gaseous CMe⁺, singlet, cation of: methylcarbon by ωB97X-D3(BJ) => Hirshfeld charge on the central carbon 0.43 e, charge on the methyl ligand from Hirshfeld population analysis 0.57 e